Simulation summary

Compound  Symmetry  Case  Theory  Mean binding energy of the Na [eV]  Mean voltage for removing all the Na [V]  Swelling with the Na, against the emptied crystal [%]  Energy above rivals with all the Na removed [meV per atom]
NaV(SO4)F2  P21/c  element: Na  r2SCAN+U  4.79  4.79  7.8  64